First-principles data

HSE06 run on Li₂HgSiSe₄ in I4̄2m, no. 121 finished: computed energy gap = 2.2 eV
PET-MAD-S 1.6 (machine-learned potential) run on Sr5SeS3Te in Cm finished: bulk modulus K = 46 GPa
HISS run on BaScPt₂Zn in I4̄m2, no. 119 finished: computed energy gap = 0.0 eV
r2SCAN+SOC run on Ta3Nb3As3Sb2P in C2, -2.25% biaxial strain in the (001) plane, other dimensions held finished: ΔE vs. the undeformed cell = 25.42 meV per atom, ⟨σ∥⟩ (tension positive) = -10.40 GPa
TM run on HfTaN in P3m1 finished: in-plane ρλ product = 27.92 10⁻¹⁶ Ω m², product of resistivity and electron mean free path along the c direction = 20.36 10⁻¹⁶ Ω m²
PET-OMAD-S (machine-learned potential) run on MoNbCu₃Al₃ in P4mm, no. 99 finished: G_VRH = 67.99 GPa, VRH Young's modulus = 176.2 GPa, second-order elastic constant C11 = 206.2 GPa, second-order elastic constant C12 = 129.4 GPa, second-order elastic constant C13 = 103.2 GPa, second-order elastic constant C33 = 211.3 GPa
r²SCAN run on BaSr₃Zn₄O₈ in Pm, no. 6 finished: mass density = 5.764 g/cm³, average nearest-neighbour interatomic distance = 2.125 angstrom, cell parameter a = 5.852 angstrom, b = 3.375 angstrom, cell parameter along the c axis = 11.52 angstrom, interaxial angle β in the conventional cell = 91.06 °
DD-RSH-CAM run on WTe2 in R3m, +1.5% biaxial strain in the (0001) plane finished: computed energy gap = 1.1 eV; vs experimental value: WTe2 (1T', 6-layer polytype): band gap 0.06 eV (quantum spin Hall monolayer on bilayer graphene/6H-SiC, scanning tunneling spectroscopy)
LDA+U run on CuAgCoBr₄ in I4̄, no. 82, +3% uniaxial strain along [110], other dimensions held finished: total magnetic moment per atom = 0.4 μB per atom
SCAN+rVV10 run on MnS in I4̄m2, no. 119 finished: total magnetic moment per atom = 0.0 μB per atom
r²SCAN run on CdHg₂STe₂ in P3m1, no. 156 finished: lowest optical phonon frequency at Γ (imaginary shown as negative) = 17.82 1/cm
HSE06 run on AgCo₂Al₃ in P4/mmm, no. 123 (remark: without LO-TO splitting) finished: highest phonon wavenumber at q = 0 (without LO–TO splitting) = 415 1/cm
PET-OMAD-S (machine-learned potential) run on CaSiN₂ in I4̄2d, no. 122 finished: second-order elastic constant C44 = 104.3 GPa, VRH Poisson's ratio = 0.275, polycrystalline P-wave velocity = 8.391 km s⁻¹, transverse elastic wave velocity in the polycrystal = 4.674 km s⁻¹, ΘD (elastic) = 678.4 K
r²SCAN run on coesite (SiO2) in C2/c, -0.5% biaxial strain in the (010) plane finished: ε(0) = 5; vs experimental value: unstrained SiO2 (phase not stated): static permittivity 3.9
r²SCAN run on MgGa in P6̄m2, no. 187 finished: cell parameter a = 3.164 angstrom, cell parameter along the c axis = 4.457 angstrom, mass density = 4.040 g/cm³, average nearest-neighbour interatomic distance = 2.882 angstrom
LDA (VWN) run on Sb₄Se₃ in R3̄m, no. 166, +2% uniaxial strain along [1-100] finished: computed energy gap = 0.0 eV